First-principles data

Crystal  Symmetry  System  Method  Remark  Result
baddeleyite-type hafnium oxide  -  In–Sn defect pair (In_Hf–Sn_Hf), charge 0, spin 1/2, about C1 symmetry, nucleus: O with 3 Hf at 2.04 to 2.19 Å, 2.68 Å from the atom with the most spin  PBEsol on HSE06 geometries  a lower, rearranged state exists; the sign means little, as η is near 1  electric quadrupole interaction constant eQV_zz/h of O-17 -1.48 MHz
wurtzite zinc oxide  -  Zn-site Ru, charge 0, spin 2, about Cs symmetry, nucleus: O with 3 Zn at 1.95 to 1.98 Å and 1 Ru at 2.08 Å, 2.08 Å from the atom with the most spin, mean of 2 alike  r2SCAN on HSE06 geometries  -  electric quadrupole interaction constant eQV_zz/h of O-17 0.63 MHz; atomic spin population (Voronoi partitioning) 0.190 electrons
alpha-alumina  R-3c  Ga–Y defect pair (Ga_Al–Y_Al), charge -1, spin 1/2, about C1 symmetry, nucleus: O with 3 Al at 1.82 to 2.01 Å, 2.27 Å from the atom with the most spin  r2SCAN on HSE06 geometries  this charge is never the stable one  electric quadrupole interaction constant eQV_zz/h of O-17 2.02 MHz; atomic spin population (Voronoi partitioning) 0.062 electrons
zirconium silicate (ZrSiO4)  I4_1/amd  Al–F defect pair (Al_Si–F_O), charge -1, spin 1/2, about Cs symmetry, nucleus: O with 1 Si at 1.61 Å and 2 Zr at 2.19 to 2.21 Å, 2.21 Å from the atom with the most spin, mean of 2 alike  DD-PBE0 on HSE06 geometries  the sign means little, as η is near 1  electric quadrupole interaction constant eQV_zz/h of O-17 -2.72 MHz